crystal & system & functional & remark & maximum harmonic vibrational wavenumber of H [cm-1] & Bader atomic charge of H [e] \\
\hline
an O vacancy holding one H in amorphous In-Zn oxide (In:Zn = 1:2) & charge -1, with H bonded to Zn at 1.76 Å, In at 1.91 Å, and 2.54 Å from the nearest O & DFT (r2SCAN) & a learned potential made the glass; this method's wavenumbers just missed their lab check & 1226 & -0.48 \\
one H substituting for O in amorphous In-Ga-Zn oxide (In:Ga:Zn = 5:1:6) & q = -1, H–In = 1.79 Å, nearest O at 2.47 Å from H & DFT (r2SCAN) & a learned potential made the glass; this method's wavenumbers just missed their lab check & 1503 & -0.42 \\
oxygen vacancy containing a single hydrogen atom, low-density amorphous InGaZnO4, 5.53 g/cc & q = +1, H–In = 1.73 Å, nearest O at 2.27 Å from H & DFT (r2SCAN) & a learned potential made the glass; this method's wavenumbers just missed their lab check & 1763 & -0.33 \\
interstitial hydrogen in amorphous gallium zinc oxide (Ga:Zn = 5:1) & q = -1, H–Ga = 1.56 Å, nearest O at 2.35 Å from H & DFT (r2SCAN) & a learned potential made the glass; this method's wavenumbers just missed their lab check & 1927 & -0.40 \\
substitutional H on an O site in amorphous gallium zinc oxide (Ga/Zn = 1/2) & -1 charge state, H–Ga and H–Zn bond lengths 1.62 and 1.94 Å, shortest H···O distance 2.70 Å & DFT (r2SCAN) & a learned potential made the glass; this method's wavenumbers just missed their lab check & 1636 & -0.46 \\
one H substituting for O in amorphous In-Ga-Zn oxide (In:Ga:Zn = 2:3:1) & +1 charge state, H–Ga and H–In bond lengths 1.62 and 1.98 Å, shortest H···O distance 2.77 Å & DFT (r2SCAN) & a learned potential made the glass; this method's wavenumbers just missed their lab check & 1688 & -0.44 \\
H interstitial in amorphous Ga2O3 & q = -1, H–Ga = 1.62 and 1.96 Å, nearest O at 2.41 Å from H & DFT (r2SCAN) & a learned potential made the glass; this method's wavenumbers just missed their lab check & 1729 & -0.46 \\
one H substituting for O in amorphous In-Ga-Zn oxide (In:Ga:Zn = 1:3:2) & -1 charge state, H–Ga and H–Zn bond lengths 1.60 and 1.96 Å, shortest H···O distance 2.74 Å & DFT (r2SCAN) & a learned potential made the glass; this method's wavenumbers just missed their lab check & 1735 & -0.43 \\
one H substituting for O in amorphous In-Ga-Zn oxide (In:Ga:Zn = 2:1:1) & -1 charge state, H–Ga and H–In bond lengths 1.60 and 2.10 Å, shortest H···O distance 2.60 Å & DFT (r2SCAN) & a learned potential made the glass; this method's wavenumbers just missed their lab check & 1752 & -0.47 \\
an O vacancy holding one H in amorphous In-Ga-Zn oxide (In:Ga:Zn = 1:1:2) & charge -1, with H bonded to Zn at 1.65 Å, Zn at 1.67 Å, and 2.88 Å from the nearest O & DFT (r2SCAN) & a learned potential made the glass; this method's wavenumbers just missed their lab check & 1452 & -0.42 \\
one H substituting for O in amorphous In-Ga-Zn oxide (In:Ga:Zn = 1:1:4) & +1 charge state, H–Ga and H–Zn bond lengths 1.68 and 1.73 Å, shortest H···O distance 2.79 Å & DFT (r2SCAN) & a learned potential made the glass; this method's wavenumbers just missed their lab check & 1523 & -0.44 \\
substitutional H on an O site in amorphous indium gallium oxide (In/Ga = 2/1) & -1 charge state, H–Ga and H–In bond lengths 1.53 and 2.31 Å, shortest H···O distance 2.46 Å & DFT (r2SCAN) & a learned potential made the glass; this method's wavenumbers just missed their lab check & 2070 & -0.40 \\
interstitial hydrogen in amorphous indium gallium oxide (In:Ga = 1:5) & -1 charge state, H–Ga and H–In bond lengths 1.74 and 1.95 Å, shortest H···O distance 2.43 Å & DFT (r2SCAN) & a learned potential made the glass; this method's wavenumbers just missed their lab check & 1276 & -0.45 \\
hydrogen interstitial (H_i) in a-In-Ga-Zn-O with In:Ga:Zn = 10:1:1 & q = -1, H–In = 1.80 Å, nearest O at 2.53 Å from H & DFT (r2SCAN) & a learned potential made the glass; this method's wavenumbers just missed their lab check & 1478 & -0.41 \\
interstitial H in amorphous In-Zn oxide (In:Zn = 1:1) & charge -1, with H bonded to Zn at 1.63 Å, Zn at 1.82 Å, and 2.62 Å from the nearest O & DFT (r2SCAN) & a learned potential made the glass; this method's wavenumbers just missed their lab check & 1524 & -0.44 \\
one H substituting for O in amorphous In-Ga-Zn oxide (In:Ga:Zn = 1:2:1) & q = +1, H–In = 1.81 Å, nearest O at 2.55 Å from H & DFT (r2SCAN) & a learned potential made the glass; this method's wavenumbers just missed their lab check & 1472 & -0.44 \\
substitutional H on an O site in amorphous gallium zinc oxide (Ga/Zn = 2/1) & q = +1, H–Ga = 1.57 Å, nearest O at 2.66 Å from H & DFT (r2SCAN) & a learned potential made the glass; this method's wavenumbers just missed their lab check & 1863 & -0.41 \\
interstitial H in amorphous In-Ga-Zn oxide (In:Ga:Zn = 2:1:2) & charge -1, with H bonded to Zn at 1.71 Å, Zn at 1.74 Å, and 2.50 Å from the nearest O & DFT (r2SCAN) & a learned potential made the glass; this method's wavenumbers just missed their lab check & 1292 & -0.43 \\
interstitial H in amorphous In-Ga oxide (In:Ga = 1:1) & charge -1, with H bonded to In at 1.74 Å, and 2.63 Å from the nearest O & DFT (r2SCAN) & a learned potential made the glass; this method's wavenumbers just missed their lab check & 1693 & -0.36 \\
an O vacancy holding one H in amorphous In-Ga-Zn oxide (In:Ga:Zn = 1:3:6) & charge +1, with H bonded to Ga at 1.61 Å, Zn at 2.08 Å, and 2.59 Å from the nearest O & DFT (r2SCAN) & a learned potential made the glass; this method's wavenumbers just missed their lab check & 1680 & -0.45 \\
one H substituting for O in amorphous In-Ga-Zn oxide (In:Ga:Zn = 3:1:2) & +1 charge state, H–Ga and H–In bond lengths 1.59 and 2.03 Å, shortest H···O distance 2.55 Å & DFT (r2SCAN) & a learned potential made the glass; this method's wavenumbers just missed their lab check & 1808 & -0.42 \\
an O vacancy holding one H in amorphous In-Ga-Sn-Zn oxide (In:Ga:Sn:Zn = 2:1:1:2) & charge -1, with H bonded to Sn at 1.82 Å, In at 1.96 Å, and 2.53 Å from the nearest O & DFT (r2SCAN) & a learned potential made the glass; this method's wavenumbers just missed their lab check & 1603 & -0.45 \\
interstitial H in amorphous In-Ga-Zn oxide (In:Ga:Zn = 2:1:3) & charge -1, with H bonded to In at 1.88 Å, In at 2.07 Å, and 2.52 Å from the nearest O & DFT (r2SCAN) & a learned potential made the glass; this method's wavenumbers just missed their lab check & 1365 & -0.45 \\
substitutional H on an O site in amorphous indium gallium oxide (In/Ga = 3/1) & +1 charge state, H–Ga and H–In bond lengths 1.69 and 1.99 Å, shortest H···O distance 2.73 Å & DFT (r2SCAN) & a learned potential made the glass; this method's wavenumbers just missed their lab check & 1540 & -0.48 \\